{"compound": "rhombohedral KCd4P3", "space_group": "R-3m, rhombohedral", "system": "gallium incorporated on the cadmium sublattice (3-fold site), 1 of 16 replaced", "method": "HLE16", "calculated widest gap near the Fermi level [eV]": 0.834, "calculated gap between filled and empty levels [eV]": 0.000}
{"compound": "BaMoO4", "space_group": "I41/amd", "system": "P substituting for O, 1 in 32", "experiment": "undoped BaMoO4 (scheelite, I41/a): optical gap 4.5 eV (powder, ball-milled 5 h at 500 rpm, crystallite size 24 nm, UV-Vis absorption)", "method": "RS-DDH", "calculated widest gap near the Fermi level [eV]": 2.897, "calculated gap between filled and empty levels [eV]": 2.897, "net spin moment of the cell [μB]": 1, "largest spin moment on one atom [μB]": 0.422}
{"compound": "Hf2Zr2S3Se5", "space_group": "P1", "system": "As substituting for Se (site 4 of 5), 1 in 10", "method": "HSE06+D3(BJ)", "remark": "doubtful: a missing or small moment may come from starting with too little spin, or none", "calculated widest gap near the Fermi level [eV]": 0.414, "calculated gap between filled and empty levels [eV]": 0.000, "net spin moment of the cell [μB]": 0.000, "largest spin moment on one atom [μB]": 0.000}
{"compound": "wadsleyite (Mg2SiO4)", "system": "chromium incorporated on the silicon sublattice, 1 of 4 replaced", "experiment": "undoped Mg2SiO4 (forsterite, Pnma): band gap 8.8 eV (298 K, approximate value)", "method": "PBEsol", "remark": "doubtful", "calculated widest gap near the Fermi level [eV]": 1.381}
{"compound": "orthorhombic ordered GaAs0.75Sb0.25", "space_group": "Pmm2, orthorhombic", "system": "neutral missing gallium atom (next to 4 As), calculated in a cell of 32 atoms", "experiment": "GaAs0.75Sb0.25 (alloy, F-43m): band gap 1.08 eV (film, 300 K, photoemission)", "method": "HSE06", "remark": "doubtful", "calculated widest gap near the Fermi level [eV]": 0.770, "net spin moment of the cell [μB]": 0.471, "largest spin moment on one atom [μB]": 0.041}
{"compound": "Ca3AsP2", "space_group": "P-62m", "system": "neutral Ca-on-As antisite, 36-atom cell", "method": "DD-r2SCANH", "calculated widest gap near the Fermi level [eV]": 0.511, "largest spin moment on one atom [μB]": 0.080}
{"compound": "triclinic TlCuTiTe3", "space_group": "P-1, triclinic", "system": "neutral tellurium-on-titanium antisite, calculated in a cell of 36 atoms", "method": "HSE06", "calculated widest gap near the Fermi level [eV]": 0.588, "calculated gap between filled and empty levels [eV]": 0.588}
{"compound": "BaBe2ZnB2O6F2", "space_group": "P-3", "system": "N substituting for O, 5.56% N", "method": "r2SCAN+D3(BJ)-ATM", "calculated widest gap near the Fermi level [eV]": 3.601, "calculated gap between filled and empty levels [eV]": 1.646}